Computed values

PBE gives the (11$\bar{2}$0) surface of Al$_{3}$GaN$_{3}$P [P3m1] (4.9 Å film) an average nearest-neighbour interatomic distance of 1.914 Å, a vertical distance between the film's topmost and bottommost nuclei of 4.479 Å and a shortest interatomic distance d$_{min}$ of 1.802 Å.

PBEsol gives the (11$\bar{2}$0) surface of ordered Ga$_{0.5}$Al$_{0.5}$Sb [R3m] (8.7 Å film) an average nearest-neighbour interatomic distance of 2.648 Å, a vertical distance between the film's topmost and bottommost nuclei of 7.180 Å and a shortest interatomic distance d$_{min}$ of 2.629 Å.

PBE gives the (100) surface of CuBiSeO [P4/nmm] (7.9 Å film) an average nearest-neighbour interatomic distance of 2.290 Å, a vertical distance between the film's topmost and bottommost nuclei of 6.085 Å and a shortest interatomic distance d$_{min}$ of 2.138 Å.

PBEsol predicts that the (100) surface of orthorhombic Ni$_{3}$Sb (8.4 Å film) has an average nearest-neighbour interatomic distance of 2.533 Å, a vertical distance between the film's topmost and bottommost nuclei of 6.627 Å and a shortest interatomic distance d$_{min}$ of 2.507 Å.

PBE predicts that the (100) surface of ordered Ga$_{0.5}$Al$_{0.5}$P [P$\bar{4}$m2] (9.7 Å film) has an average nearest-neighbour interatomic distance of 2.359 Å, a vertical distance between the film's topmost and bottommost nuclei of 8.179 Å and a shortest interatomic distance d$_{min}$ of 2.328 Å.

PBE predicts that the (100) surface of GeZrO4 [Cmmm] (9.9 Å film) has an average nearest-neighbour interatomic distance of 1.925 Å, a vertical distance between the film's topmost and bottommost nuclei of 9.202 Å and a shortest interatomic distance d$_{min}$ of 1.825 Å.

LDA gives the (110) surface of HfZrC2 [P4/mmm] (11.5 Å film) an average nearest-neighbour interatomic distance of 2.262 Å, a vertical distance between the film's topmost and bottommost nuclei of 9.234 Å and a shortest interatomic distance d$_{min}$ of 2.194 Å.

PBEsol gives the (010) surface of TaNbO5 [P21/m] (3.8 Å film) an average nearest-neighbour interatomic distance of 1.856 Å, a vertical distance between the film's topmost and bottommost nuclei of 2.235 Å and a shortest interatomic distance d$_{min}$ of 1.809 Å.

PBEsol predicts that Ge3SSeTe(010) [Cm] (4.0 Å thick) has an average nearest-neighbour interatomic distance of 2.531 Å, a vertical distance between the film's topmost and bottommost nuclei of 2.304 Å and a shortest interatomic distance d$_{min}$ of 2.425 Å.

PBE predicts that the (11$\bar{2}$0) surface of NiFe [R$\bar{3}$m] (7.6 Å film) has an average nearest-neighbour interatomic distance of 2.425 Å, a vertical distance between the film's topmost and bottommost nuclei of 6.208 Å and a shortest interatomic distance d$_{min}$ of 2.407 Å.

PBEsol predicts that the (100) surface of Cu$_{4}$Co [C2/m] (3.7 Å film) has an average nearest-neighbour interatomic distance of 2.445 Å, a vertical distance between the film's topmost and bottommost nuclei of 2.644 Å and a shortest interatomic distance d$_{min}$ of 2.439 Å.

PBEsol gives the (11-20) surface of NaSnN [P63mc] (8.3 Å film) an average nearest-neighbour interatomic distance of 2.188 Å, a vertical distance between the film's topmost and bottommost nuclei of 7.785 Å and a shortest interatomic distance d$_{min}$ of 2.009 Å.

PBE+D3(BJ) predicts that a sheet of BiSbS3 [C2/m] (1 layer) has an average nearest-neighbour interatomic distance of 2.550 Å, a thickness d from the bottommost to the topmost atom of 6.484 Å, a lattice parameter a of 3.831 Å and a length of lattice vector b of 14.13 Å.

PBE gives the (100) surface of PtFeGeSi [P2$_{1}$] (9.4 Å film) (remark: doubtful) an average nearest-neighbour interatomic distance of 2.344 Å, a vertical distance between the film's topmost and bottommost nuclei of 8.069 Å and a shortest interatomic distance d$_{min}$ of 2.285 Å.

PBEsol gives the (010) surface of brookite TiO$_{2}$ (13.8 Å film) an average nearest-neighbour interatomic distance of 1.862 Å, a vertical distance between the film's topmost and bottommost nuclei of 13.36 Å and a shortest interatomic distance d$_{min}$ of 1.781 Å.

PBEsol predicts that the (110) surface of AlZnMn$_{2}$ [P4/mmm] (3.8 Å film) has an average nearest-neighbour interatomic distance of 2.563 Å, a vertical distance between the film's topmost and bottommost nuclei of 2.150 Å and a shortest interatomic distance d$_{min}$ of 2.558 Å.

PBEsol predicts that the (010) surface of Sn$_{2}$Pb$_{3}$Se$_{2}$Te$_{3}$ [Imm2] (12.5 Å film) has an average nearest-neighbour interatomic distance of 2.941 Å, a vertical distance between the film's topmost and bottommost nuclei of 9.855 Å and a shortest interatomic distance d$_{min}$ of 2.751 Å.

PBEsol gives a (101) surface slab of HfO$_{2}$ (about 9 Å thick, with Se for the outermost O) an average nearest-neighbour interatomic distance of 2.268 Å, a thickness d from the bottommost to the topmost atom of 9.041 Å and a shortest interatomic distance between a substituted site and the remainder of the film of 2.649 Å.

PBEsol predicts that the (11$\bar{2}$0) surface of hexagonal close-packed Y (3.6 Å film) has an average nearest-neighbour interatomic distance of 3.372 Å, a vertical distance between the film's topmost and bottommost nuclei of 1.850 Å and a shortest interatomic distance d$_{min}$ of 3.372 Å.

PBE gives the (11$\bar{2}$0) surface of ordered In$_{0.5}$Al$_{0.5}$Sb [R3m] (4.5 Å film) an average nearest-neighbour interatomic distance of 2.701 Å, a vertical distance between the film's topmost and bottommost nuclei of 3.078 Å and a shortest interatomic distance d$_{min}$ of 2.649 Å.

PBE gives the (11$\bar{2}$0) surface of wurtzite GaSb (6.6 Å film) an average nearest-neighbour interatomic distance of 2.672 Å, a vertical distance between the film's topmost and bottommost nuclei of 4.854 Å and a shortest interatomic distance d$_{min}$ of 2.654 Å.

PBE predicts that a (001) surface slab of HfSi (about 8 Å thick, with Pd for the outermost Hf) has an average nearest-neighbour interatomic distance of 2.515 Å, a thickness d from the bottommost to the topmost atom of 6.846 Å and a shortest interatomic distance between a substituted site and the remainder of the film of 2.390 Å.

PBEsol gives a (11-20) film of VN (about 8 Å thick, with Ti for the outermost V) an average nearest-neighbour interatomic distance of 2.002 Å, a thickness d from the bottommost to the topmost atom of 6.832 Å and a shortest interatomic distance between a substituted site and the remainder of the film of 1.948 Å.

PBEsol gives the (110) surface of NiPtCoMn [Pmm2] (4.3 Å film) an average nearest-neighbour interatomic distance of 2.429 Å, a vertical distance between the film's topmost and bottommost nuclei of 2.295 Å and a shortest interatomic distance d$_{min}$ of 2.354 Å.